Simulation summary

CH3CH(CH2)NC(CH3)NCH(CH3)CH3* → CH3CH(CH2)NC(CH2)NCH(CH3)CH3* + H* on the Ni/Si-terminated NiSi(010) surface (lattice parameters b < a < c) by rev-vdW-DF2 (remark: not checked against measurements; the surface itself rearranges) → reaction energy (each species adsorbed separately) -0.23 eV
surface dissociation step CH3NC(CH3)NCH* + * → CH2NC(CH3)NCH* + H* on Al/Ru-terminated RuAl(110) by optB88-vdW//rev-vdW-DF2 (remark: not checked against measurements) → reaction energy (each species adsorbed separately) 0.08 eV